Formula; Symmetry; System; Functional; Remark; Result; experiment
greenockite (CdS); -; (10-10) face, film 7.1 angstroms in thickness; DFT-LDA; -; computed electronic band gap 1.49 eV; bulk CdS (P63mc): band gap = 2.4 eV (295 K)
MoSeTe; P-3m1, trigonal; atomically thin sheet, N = 3 layers; rev-vdW-DF2; doubtful; valence band maximum below the vacuum level 5.14 eV; -
NaLi₃H₄; Pm-3m, cubic; -; r2SCAN meta-GGA; -; cell volume per atom 9.7 A^3/atom; -
Sn₂ZrPtS₈; -; atomically thin sheet; DFT (PBEsol); -; "average distance from each atom to its closest neighbor 2.454 Å; geometric thickness (center to center of the outermost atoms) 3.017 Å; lattice parameter a 7.129 Å; lattice parameter b 12.58 Å; avg. distance from Pt to its 6 NNs 2.397 Å; avg. distance from Zr to its 6 NNs 2.572 Å"; -
diamond-cubic Ge; Fd-3m; (111) surface, 10.0 Å film, hydrogen-capped; HSE06 hybrid DFT; -; valence band maximum below the vacuum level 4.87 eV; -
In₅P₂Sb₃; Imm2, orthorhombic; -; r2SCAN meta-GGA; -; cell volume per atom 31.1 A^3/atom; -
InGaSe2; P-3m1; sheet, 2 layers; DFT-LDA; -; valence band maximum below the vacuum level 5.69 eV; -
D024 TiPd₃; -; (0001) face, film 11.3 angstroms in thickness; DFT (PBE); doubtful; density of electronic states g(E) within roughly 0.2 eV on either side of the Fermi level 0.307 states/eV per atom; -
CoPtGeSi; P21; (100) surface, 14.3 Å film; DFT-LDA; doubtful: it includes the strain energy of another functional's geometry; surface energy γ 1.14 J/m²; -
Na2NbSbO6; R3; -; DFT (PBE); -; bulk modulus B_0 74 GPa; -
In4GaP5; Cm; neutral Ga-on-In antisite (site 3 of 4), 30-atom cell, from the pure elements; MACE-MPA-0 (machine-learned potential); -; E_form -0.32 eV; -
Na₂BiSbO₄; C2, monoclinic; (100) face, film 8.8 angstroms in thickness; DFT (PBE); -; valence band maximum below the vacuum level 5.57 eV; -
GaAlAs₂; Pmn2₁, orthorhombic; (100) face, film 8.1 angstroms in thickness; DFT-LDA; -; valence band maximum below the vacuum level 5.38 eV; -
Mo₄SSe₃Te₄; P3m1, trigonal; point defect Br_Te (site 4 of 4), 1/12 substitution; r2SCAN+rVV10; -; "lattice parameter a 3.394 Å; lattice constant c 27.01 Å; ⟨d_NN⟩ (dopant site, 3-fold coordination) 2.607 Å; change in average atomic volume -0.699 %"; -
Y₂Sc₃AlN₆; Cm, monoclinic; point defect Vac_N (q = 0) (next to 1 Al), 36-atom supercell, elemental reference states; DFT (PBEsol); -; E_form 3.58 eV; -
Sn₂PbSiGe₄; Pm, monoclinic; point defect Bi_Sn (next to 4 Ge), x_Bi = 12.5%; DFT (PBEsol); -; density of electronic states g(E) within roughly 0.4 eV on either side of the Fermi level 0.227 states/eV per atom; -
Co2Cu; I4/mmm; -; DFT (PBE); -; cell volume per atom 11.3 A^3/atom; -
TaMoN₂; P3m1, trigonal; (11-20) face, film 9.2 angstroms in thickness; r2SCAN meta-GGA; doubtful: it includes the strain energy of another functional's geometry; surface energy γ 1.02 J/m²; -
TiSi; Cmmm, orthorhombic; (010) face, film 8.1 angstroms in thickness; DFT-LDA; -; surface energy γ 1.48 J/m²; -
Al₂Se₃; Cc, monoclinic; (010) face, film 10.0 angstroms in thickness; SCAN; -; valence band maximum below the vacuum level 6.20 eV; -
Zn5S4Te; I-4m2; (100) surface, 5.9 Å film; DFT (PBEsol); -; E_vac − E_CBM 3.74 eV; -
NiPt; R-3m; -; CHGNet 0.3.0 (machine-learned potential); -; cell volume per atom 13.5 A^3/atom; -
HfZrSe2Te2; P2/m; sheet, 1 layer; rev-vdW-DF2; doubtful: it includes the strain energy of another functional's geometry; ΔE_f -1.09 eV atom⁻¹; -
ZrSnSe4; P2/m; sheet, 1 layer; PBE+D3(BJ); -; cleaving energy 0.39 J/m²; -